With HISS+SOC, we obtain for CuRu₄Ta₃ (space group Pmmm, #47) a density of states within about 0.2 eV of the Fermi energy of 0.084 states/eV per atom.
Calculations on Ag2CuAl6 (space group P-3m1) with r2SCAN+SOC yield a density of states within about 0.2 eV of the Fermi energy of 0.261 states/eV per atom.
Calculations on Ga₃Cu₂Ta (space group P4/mmm, #123) with vdW-DF2 yield a density of states within about 0.2 eV of the Fermi energy of 0.354 states/eV per atom.
Calculations on Hf₄CN (space group Cmmm, #65) with MS1 yield a density of states within about 0.2 eV of the Fermi energy of 0.468 states/eV per atom.
Calculations on Cr₅V₃ (space group P4/mmm, #123) with AM05 yield a density of states within about 0.2 eV of the Fermi energy of 0.602 states/eV per atom.
Calculations on TaTiFe4 (space group F-43m) with DFT (PBEsol) yield a density of states within about 0.2 eV of the Fermi energy of 1.488 states/eV per atom, an electron spin polarization in an energy window around EF of -12.44 %, a modulus of rigidity (Hill average) of 96.91 GPa, a Hill Young's modulus EH of 235.3 GPa, an elastic constant C11 of 241.3 GPa and an elastic constant C12 of 85.26 GPa.
Calculations on PtSnS₂Te₂ (space group P3m1, #156) (+2% biaxial strain parallel to (0001)) with DFT-LDA yield a density of states within about 0.2 eV of the Fermi energy of 0.328 states/eV per atom.
With MS2, we obtain for Ir₂BaAs₂ (space group I4/mmm, #139) a density of states within about 0.2 eV of the Fermi energy of 0.547 states/eV per atom.